{"formula": "Na3LiAu4Br8", "sg": "R-3m", "xc": "vdW-DF2", "remark": "doubtful: it includes the strain energy of another functional's geometry", "formation energy from the elements [eV per atom]": -1.06}